DFT results

1. polar orthorhombic ZrO₂ (space group 29) with cation-site Ba at 3.12% and compensating O vacancies on 1.56% of the O sublattice, (111) film biaxially strained by -2%, one Zr₃₁BaO₆₃ SQS, P reversal in 32 f.u., lowest path found, path unconstrained: PBEsol (remark: not checked against measurements) activation barrier for ferroelectric switching 24.0 meV per formula unit